Calculated properties

Compound; Space group; Theory; States at the Fermi level [per eV per atom]
La2Ni5Ga4; Fmmm; r2SCAN meta-GGA; 0.64
LaMg2In2; P4/nmm; r2SCAN meta-GGA; 0.36
Fe1 Mn2 V3; P4/mmm; r2SCAN meta-GGA; 0.52
LaPdZn4; Pmma; r2SCAN meta-GGA; 0.53